We ran r²SCAN on Sr2TiTaO6 in I4/m and found that its lowest of the three principal plasma energies is 3.46 eV, its ratio of the second-largest to the largest principal plasma energy is 0.98, its total solar absorptance of a smooth, flat surface is 59 %, its visible light transmission (VLT) at 200 nm film thickness is 57 %, its plasmonic figure of merit −ε′/ε″ at 555 nm is 0.00 and its 555 nm reflectivity is 5 %.